Computed values

Formula & Symmetry & System & Method & Shortest O–Ge bond length, q = 0 [angstrom] & O displacement from the ideal lattice site, charge state 0 [angstrom] \\
\hline
Ge$_4$S$_3$Se & P$\bar{1}$ & O-for-Se substitution, ordered phase of the alloy & DD-RSH-CAM & 1.96 & 0.64 \\